Crystal	Space group	Method	Mixing energy relative to HfPd$_2$Au and HfPt$_2$Au in the I4/mmm structure [meV per atom]
AuHfPdPt	No. 22	RPA@r²SCAN	-12.68